CuGa2SeS3 (space group P1); r2SCAN; V/N: 21 Å³/atom